Simulation summary

rev-vdW-DF2 run on the reaction Ti(CH3)Cl3* + AlCl2* → Ti(CH3)Cl2* + AlCl3* on Al-terminated γ-TiAl(110) finished: TS Ti···Cl distance (bond cleavage) = 3.20 Å, chlorine-aluminum distance in the activated complex (bond being formed) = 2.32 Å, absolute value of the transition-state imaginary frequency, frozen slab = 40 cm⁻¹, Q_ads^TS (Bader, net) = -2.29 e, ZPE difference between transition state and initial state = -0.02 eV
rev-vdW-DF2 run on conversion of adsorbed TiCl4 and adsorbed SiCl3 into adsorbed TiCl3 and adsorbed SiCl4 on Si-terminated C54-TiSi2(111) (remark: further bonds break past the saddle) finished: TS Ti···Cl distance (bond cleavage) = 3.50 Å, chlorine-silicon distance in the activated complex (bond being formed) = 2.35 Å, absolute value of the transition-state imaginary frequency, frozen slab = 75 cm⁻¹, Q_ads^TS (Bader, net) = -0.84 e, ZPE difference between transition state and initial state = -0.01 eV
rev-vdW-DF2 run on TiHNCl(ads) → TiHN(ads) + Cl(ads) on TiN(100) with mixed N/Ti termination finished: TS Ti···Cl distance (bond cleavage) = 3.97 Å, absolute value of the transition-state imaginary frequency, frozen slab = 52 cm⁻¹, Q_ads^TS (Bader, net) = -0.90 e, ZPE difference between transition state and initial state = -0.02 eV